First-principles data

Compound  Space group  Case  Method  Remark  Surface energy [J/m2]
ZnInGaGeAs₄ (1 0 2)  I-4  -  r2SCAN  -  0.68
Al₂Zr₂GeO₆(BO₃)₂ (1 0 -3)  C2  -  r2SCAN  -  1.30
olivine LiNiAsO₄ (0 1 0)  -  -  r²SCAN+U  -  0.82
TlCu3In6SiTe13  P1  (010) surface  r²SCAN+rVV10  -  0.34
PbSn2PoTe2  P3m1  (01-11) surface  r²SCAN+rVV10  -  0.39
MgAlIrS4  Imma  (001) surface  r2SCAN  -  0.83
GeSiB₂As₄O₁₃ (0 1 0)  P1  -  r2SCAN  perhaps lowered by a distortion  0.41
Pb₃Ce₄Zr₃O₂₀ (0 1 0)  Pmm2  -  r2SCAN  may be polar  1.05
CdAs₂ (2 1 1)  I4₁22  -  r²SCAN+rVV10  -  0.66
Co₃Ge₃Si₄ (2 1 1)  Im-3m  spin-unpolarized  r2SCAN  -  1.15
Ba₄La₄AlTi₇O₂₁N₃ (0 1 0)  P1  -  r2SCAN  -  1.24
BiScTeO6  P-31c  (11-24) surface  r2SCAN  -  0.96